DFT results

DFT-r2SCAN predicts that W substituting for Ir at the Σ3 (112)[1-10] symmetric tilt grain boundary in IrAl with the CsCl structure (Γ = 1/0.88 atoms/nm²) (remark: not checked against measurements) has an energy to transfer the solute from a substitutional site in bulk IrAl to the free-surface site where cleavage leaves it of 0.69 eV.